With r²SCAN, we obtain for Nb2Mn3Al (space group P6_3/mmc) a net magnetic moment of 0.0 μB/atom.

With r²SCAN, we obtain for Y3Ga (space group Pm-3m) a net magnetic moment of 0.4 μB/atom.

Calculations on PdSc7W12O48 (space group P1) with r²SCAN (remark: the magnetic order is undecided) yield a net magnetic moment of 0.0 μB/atom.

With r2SCAN+rVV10, we obtain for LiSrN (space group Pnma) a net magnetic moment of 0.0 μB/atom.

With HSE06, we obtain for Cu2SnSeS2 (space group Cc) a net magnetic moment of 0.0 μB/atom.

Calculations on CoMnAs2O6 (space group C2/c) with r2SCAN+U (remark: the magnetic order is undecided) yield a net magnetic moment of 0.6 μB/atom.

Calculations on VHSe2 (space group R3m) with r2SCAN+rVV10 yield a net magnetic moment of 0.0 μB/atom.

With r2SCAN+rVV10, we obtain for InBr (space group Cmcm) a net magnetic moment of 0.0 μB/atom.

With r2SCAN+rVV10, we obtain for Zr2CSe MAX phase a net magnetic moment of 0.0 μB/atom.

Calculations on Ba2AlGe2 (space group Ibam) with r²SCAN yield a net magnetic moment of 0.0 μB/atom.

Calculations on Sc2MoO6 (space group P4_2/mnm) with r²SCAN yield a net magnetic moment of 0.0 μB/atom.

Calculations on BiGaO3 (space group R3c) with r²SCAN yield a net magnetic moment of 0.0 μB/atom.

With r2SCAN+rVV10, we obtain for Sc4As3Te (space group Cmmm) a net magnetic moment of 0.0 μB/atom.

With HSE06, we obtain for Hg2Nb2O7 (space group Fd-3m) a net magnetic moment of 0.0 μB/atom.

Calculations on CaPtAl3 (space group I4mm) with r²SCAN yield a net magnetic moment of 0.0 μB/atom.

With r²SCAN, we obtain for La2B4O9 (space group P-1) a net magnetic moment of 0.0 μB/atom.

Calculations on CaTiO3 (space group R-3) with r2SCAN+rVV10 yield a net magnetic moment of 0.0 μB/atom.

With HSE06, we obtain for ZnMoO4 (space group C2/m) a net magnetic moment of 0.0 μB/atom.

Calculations on LaAuO (space group P4/nmm) with r2SCAN+rVV10 yield a net magnetic moment of 0.0 μB/atom.

Calculations on ordered HgTe0.75S0.25 (space group I-42m) with r2SCAN+rVV10 yield a net magnetic moment of 0.0 μB/atom.

With r2SCAN+rVV10, we obtain for AgTh4Se3 (space group I4/mmm) a net magnetic moment of 0.0 μB/atom.

With r2SCAN+U+rVV10, we obtain for BaMnTeO6 (space group P312) a net magnetic moment of 0.0 μB/atom.

With r2SCAN+rVV10, we obtain for ZnAsS3 (space group C2/m) a net magnetic moment of 0.0 μB/atom.

Calculations on W4Cr5 (space group I4/mmm) with LDA yield a net magnetic moment of 0.0 μB/atom.